Simulation summary

- rock-salt nickel oxide(110) slab, film thickness 8.7 Å: rigid-ion Morse (force field) (remark: not the ground state) surface energy 2.07 J/m²
- HfTiO4 (hafnium titanate) (space group C2/m, #12), (001) surface, film thickness 21.6 Å: r2SCAN (remark: doubtful: it includes the strain energy of another functional's geometry) surface energy 1.57 J/m²
- Pb5S4Se(11-20) slab (space group R-3m, #166), film thickness 4.2 Å: PBE (remark: doubtful: it includes the strain energy of another functional's geometry) surface energy 0.19 J/m²
- TiWAl (space group Fmm2), (001) surface, 20.9 Å film: PET-OMat-S (machine-learned potential) surface energy 2.08 J/m²
- MgHgS2 (space group P4/mmm), (110) surface, 10.9 Å film: r2SCAN surface energy 0.33 J/m²
- theta-alumina(001) slab, film thickness 10.9 Å: PBE (remark: doubtful: it includes the strain energy of another functional's geometry) surface energy 1.52 J/m²; vs measured: Al2O3 (phase not stated): mean surface energy = 0.905 J/m² (polycrystal)
- RbAsF6 (space group R-3), (11-20) surface, 7.6 Å film: PET-OMAD-S (machine-learned potential) surface energy 0.07 J/m²
- GeSi3O8(100) slab (space group Cmmm, #65), film thickness 9.1 Å: PBEsol+D3(BJ) surface energy 2.05 J/m²
- BeFeCoSi (space group F-43m), (110) surface, 5.6 Å film: PBEsol (remark: doubtful) surface energy 2.93 J/m²
- K2PbSiTe4(010) slab (space group C2/m, #12), film thickness 10.5 Å: PBE surface energy -0.01 J/m²
- B5N2P3(010) slab (space group Imm2, #44), film thickness 14.8 Å: PBE+D3(BJ) (remark: doubtful: it includes the strain energy of another functional's geometry) surface energy 2.14 J/m²
- Sn3SeTe2(10-10) slab (space group P-3m1, #164), film thickness 7.6 Å: PBEsol surface energy 0.37 J/m²
- MoCo(101) slab (space group P4/mmm, #123), film thickness 17.0 Å: AM05 (remark: doubtful: it includes the strain energy of another functional's geometry) surface energy 3.03 J/m²
- MnP-type platinum silicide(100) slab, film thickness 13.9 Å: PBEsol surface energy 1.73 J/m²
- Ag2Al5(11-20) slab (space group R-3m, #166), film thickness 4.3 Å: SevenNet-0 (machine-learned potential) surface energy 0.85 J/m²
- Al3N2P (space group Imm2), (100) surface, 6.7 Å film: PBE surface energy 1.13 J/m²